DFT results

a 4-atom Bi cluster on monolayer 1T-PtSe2, lowest form found, unreacted with the surface | r2SCAN+rVV10 (remark: this method missed its lab check) | island binding energy per atom with respect to well-separated adatoms (> 0 if bound): 1.53 eV | ΔE for detaching one adatom to infinite separation on the surface: 2.58 eV | mean adsorption energy per atom relative to free atoms (positive = exothermic): 2.15 eV | reaction energy for dissociation into adsorbed fragments of 2 and 2 atoms: 2.83 eV
cluster of 6 ruthenium atoms on the (0001) face of α-Al2O3 fluorinated with 15.3 bridging fluorine atoms per square nanometer, most favorable adsorption geometry found, cluster unreacted with the surface | HSE06+D3(BJ)//r2SCAN+rVV10 (remark: the same calculation in r2SCAN+rVV10 missed its lab check; the program warned about an electronic state) | island binding energy per atom with respect to well-separated adatoms (> 0 if bound): 2.32 eV | mean adsorption energy per atom relative to free atoms (positive = exothermic): 2.63 eV | reaction energy for dissociation into adsorbed fragments of 4 and 2 atoms: 4.67 eV
Fe_4 cluster on α-cristobalite SiO2(101) (2.4 OSiMe3/nm², 2.4 OH/nm²), most favorable adsorption geometry found, cluster unreacted with the surface | rev-vdW-DF2 (remark: the same calculation in r2SCAN+rVV10 missed its lab check; may include a change of the surface itself; an atom lies within the surface; a lower flat form between the capping groups may have been missed; rests on an intact structure that is metastable against reacting with the surface; a cluster changed between flat and heaped in this method; the flat form isn't level) | island binding energy per atom with respect to well-separated adatoms (> 0 if bound): 1.92 eV | ΔE for detaching one adatom to infinite separation on the surface: 3.11 eV | formation energy per atom relative to the bulk metal: 2.55 eV | mean adsorption energy per atom relative to free atoms (positive = exothermic): 2.49 eV | reaction energy for dissociation into adsorbed fragments of 2 and 2 atoms: 3.12 eV
a 2-atom Zn cluster on Ta(110), lowest form found, unreacted with the surface | GGA-PBEsol (remark: the same calculation in r2SCAN+rVV10 missed its lab check) | island binding energy per atom with respect to well-separated adatoms (> 0 if bound): 0.05 eV | ΔE for detaching one adatom to infinite separation on the surface: 0.10 eV | formation energy per atom relative to the bulk metal: -0.26 eV | mean adsorption energy per atom relative to free atoms (positive = exothermic): 1.85 eV
4-atom tin cluster supported on β-Si3N4(10-10) bearing 4.5 NH2 and 4.5 NH per square nanometre, most favorable adsorption geometry found, cluster unreacted with the surface | r2SCAN+rVV10 (remark: this method missed its lab check; may include a change of the surface itself) | island binding energy per atom with respect to well-separated adatoms (> 0 if bound): 1.20 eV | ΔE for detaching one adatom to infinite separation on the surface: 2.34 eV | mean adsorption energy per atom relative to free atoms (positive = exothermic): 2.64 eV | reaction energy for dissociation into adsorbed fragments of 2 and 2 atoms: 2.18 eV
Ag_5 cluster supported on a MoSe2 monolayer, most favorable adsorption geometry found, cluster unreacted with the surface | GGA-PBEsol (remark: the same calculation in r2SCAN+rVV10 missed its lab check) | island binding energy per atom with respect to well-separated adatoms (> 0 if bound): 0.95 eV | ΔE for detaching one adatom to infinite separation on the surface: 1.28 eV | formation energy per atom relative to the bulk metal: 1.32 eV | mean adsorption energy per atom relative to free atoms (positive = exothermic): 1.77 eV | reaction energy for dissociation into adsorbed fragments of 3 and 2 atoms: 1.53 eV
molybdenum cluster (n = 5) on a bare monoclinic-phase ZrO2(-111) substrate, most favorable adsorption geometry found, cluster unreacted with the surface | rev-vdW-DF2 (remark: the same calculation in r2SCAN+rVV10 missed its lab check; rests on an intact structure that is metastable against reacting with the surface) | island binding energy per atom with respect to well-separated adatoms (> 0 if bound): 2.52 eV | ΔE for detaching one adatom to infinite separation on the surface: 2.99 eV
cluster of 6 Pd atoms on W(110) precovered with 0.5 ML of O at threefold sites in a (2×1) pattern, most favorable adsorption geometry found, cluster unreacted with the surface | r2SCAN+rVV10 (remark: this method missed its lab check; a larger cell may hold a lower, longer shape; the flat form isn't level) | island binding energy per atom with respect to well-separated adatoms (> 0 if bound): -0.21 eV | mean adsorption energy per atom relative to free atoms (positive = exothermic): 4.01 eV
Mg_5 on bare Ge(100)-p(2×2) featuring buckled surface dimers, no passivation, most favorable adsorption geometry found, cluster unreacted with the surface | r2SCAN+rVV10 (remark: this method missed its lab check; an atom lies within the surface; a larger cell may hold a lower, longer shape; the flat form isn't level) | island binding energy per atom with respect to well-separated adatoms (> 0 if bound): 0.17 eV | formation energy per atom relative to the bulk metal: -0.28 eV | mean adsorption energy per atom relative to free atoms (positive = exothermic): 2.10 eV | reaction energy for dissociation into adsorbed fragments of 3 and 2 atoms: 0.50 eV
cluster of 6 Sn atoms on a single layer of 1T-HfS2, most favorable adsorption geometry found, cluster unreacted with the surface | HSE06+D3(BJ)//r2SCAN+rVV10 (remark: the same calculation in r2SCAN+rVV10 missed its lab check; the program warned about an electronic state) | island binding energy per atom with respect to well-separated adatoms (> 0 if bound): 0.91 eV
Nb_3 on H-terminated Si(100)-(2×1), one H per dimer atom, energetically lowest form found, including reactive binding to the surface | rev-vdW-DF2 (remark: the same calculation in r2SCAN+rVV10 missed its lab check; an atom lies within the surface; includes the cost of raising sunken adatoms to the surface; it reacts with the surface, and a lower structure may well be missing) | island binding energy per atom with respect to well-separated adatoms (> 0 if bound): 1.24 eV
a 3-atom Nb cluster on bare wurtzite ZnO(10-10), lowest form found, unreacted with the surface | r2SCAN+rVV10 (remark: this method missed its lab check; rests on an intact structure that is metastable against reacting with the surface; the flat form isn't level) | island binding energy per atom with respect to well-separated adatoms (> 0 if bound): 1.33 eV | ΔE for detaching one adatom to infinite separation on the surface: 1.82 eV | formation energy per atom relative to the bulk metal: 2.01 eV | mean adsorption energy per atom relative to free atoms (positive = exothermic): 4.75 eV
a 4-atom Mg cluster on Ir(111), lowest form found, unreacted with the surface | RPBE (remark: the same calculation in r2SCAN+rVV10 missed its lab check) | island binding energy per atom with respect to well-separated adatoms (> 0 if bound): -0.08 eV | ΔE for detaching one adatom to infinite separation on the surface: -0.20 eV | formation energy per atom relative to the bulk metal: -0.77 eV | mean adsorption energy per atom relative to free atoms (positive = exothermic): 2.11 eV | reaction energy for dissociation into adsorbed fragments of 2 and 2 atoms: -0.04 eV
5-atom bismuth cluster on the bare (110) surface of rutile TiO2, most favorable adsorption geometry found, cluster unreacted with the surface | GGA-PBEsol (remark: the same calculation in r2SCAN+rVV10 missed its lab check; depends on the slab's thickness) | island binding energy per atom with respect to well-separated adatoms (> 0 if bound): 1.56 eV | ΔE for detaching one adatom to infinite separation on the surface: 1.81 eV | mean adsorption energy per atom relative to free atoms (positive = exothermic): 2.59 eV | reaction energy for dissociation into adsorbed fragments of 3 and 2 atoms: 1.96 eV
3-atom Re cluster on the Rh(111) surface, most favorable adsorption geometry found, cluster unreacted with the surface | r2SCAN+rVV10 (remark: this method missed its lab check; the slab's magnetism may be an artefact) | island binding energy per atom with respect to well-separated adatoms (> 0 if bound): 0.90 eV | ΔE for detaching one adatom to infinite separation on the surface: 1.78 eV | formation energy per atom relative to the bulk metal: 1.87 eV | mean adsorption energy per atom relative to free atoms (positive = exothermic): 6.09 eV
cluster of 5 antimony atoms on adsorbate-free CoSi2(111) whose surface is a Si-Co-Si trilayer, most favorable adsorption geometry found, cluster unreacted with the surface | RPBE (remark: the same calculation in r2SCAN+rVV10 missed its lab check) | island binding energy per atom with respect to well-separated adatoms (> 0 if bound): -0.40 eV | ΔE for detaching one adatom to infinite separation on the surface: -1.02 eV | mean adsorption energy per atom relative to free atoms (positive = exothermic): 2.88 eV | reaction energy for dissociation into adsorbed fragments of 3 and 2 atoms: -1.01 eV
5-atom Zn cluster on the Co(0001) surface, most favorable adsorption geometry found, cluster unreacted with the surface | r2SCAN+rVV10 (remark: this method missed its lab check; a larger cell may hold a lower, longer shape; the program warned about an electronic state) | island binding energy per atom with respect to well-separated adatoms (> 0 if bound): 0.12 eV | ΔE for detaching one adatom to infinite separation on the surface: 0.34 eV | formation energy per atom relative to the bulk metal: -0.20 eV | mean adsorption energy per atom relative to free atoms (positive = exothermic): 1.88 eV | reaction energy for dissociation into adsorbed fragments of 3 and 2 atoms: 0.50 eV
5-atom Ni cluster on bare distorted cubic TaN(100), most favorable adsorption geometry found, cluster unreacted with the surface | r2SCAN+rVV10 (remark: this method missed its lab check; the slab's magnetism may be an artefact; a soft, vacancy-free slab, unlike the real crystal) | island binding energy per atom with respect to well-separated adatoms (> 0 if bound): 0.56 eV | ΔE for detaching one adatom to infinite separation on the surface: 0.83 eV
Ti3 supported on 4H-SiC(0001) with one H bonded to every surface Si atom, energetically lowest form found, including reactive binding to the surface | r2SCAN+rVV10 (remark: this method missed its lab check; it reacts with the surface, and a lower structure may well be missing) | island binding energy per atom with respect to well-separated adatoms (> 0 if bound): 1.62 eV
Zn3 cluster adsorbed on clean TiN(100), most favorable adsorption geometry found, cluster unreacted with the surface | r2SCAN+rVV10 (remark: this method missed its lab check) | island binding energy per atom with respect to well-separated adatoms (> 0 if bound): 0.36 eV | ΔE for detaching one adatom to infinite separation on the surface: 0.66 eV | formation energy per atom relative to the bulk metal: 0.91 eV | mean adsorption energy per atom relative to free atoms (positive = exothermic): 0.78 eV
cluster of 2 antimony atoms on the ruthenium (0001) surface with a quarter monolayer of oxygen ordered (2×2) in hcp hollow sites, most favorable adsorption geometry found, cluster unreacted with the surface | GGA-PBEsol (remark: the same calculation in r2SCAN+rVV10 missed its lab check; rests on an intact structure that is metastable against reacting with the surface) | island binding energy per atom with respect to well-separated adatoms (> 0 if bound): -0.10 eV | ΔE for detaching one adatom to infinite separation on the surface: -0.20 eV | mean adsorption energy per atom relative to free atoms (positive = exothermic): 4.29 eV
Au5 cluster adsorbed on clean RuO2(110), most favorable adsorption geometry found, cluster unreacted with the surface | GGA-PBEsol (remark: the same calculation in r2SCAN+rVV10 missed its lab check; the slab's magnetism may be an artefact) | island binding energy per atom with respect to well-separated adatoms (> 0 if bound): 1.06 eV | ΔE for detaching one adatom to infinite separation on the surface: 1.40 eV | formation energy per atom relative to the bulk metal: 0.80 eV | mean adsorption energy per atom relative to free atoms (positive = exothermic): 2.94 eV | reaction energy for dissociation into adsorbed fragments of 3 and 2 atoms: 0.93 eV
Ta5 cluster adsorbed on clean RuAl(110), most favorable adsorption geometry found, cluster unreacted with the surface | r2SCAN+rVV10 (remark: this method missed its lab check; the program warned about an electronic state; the slab's magnetism may be an artefact) | island binding energy per atom with respect to well-separated adatoms (> 0 if bound): 0.03 eV | ΔE for detaching one adatom to infinite separation on the surface: 0.33 eV | formation energy per atom relative to the bulk metal: 0.73 eV | mean adsorption energy per atom relative to free atoms (positive = exothermic): 7.57 eV | reaction energy for dissociation into adsorbed fragments of 3 and 2 atoms: 0.94 eV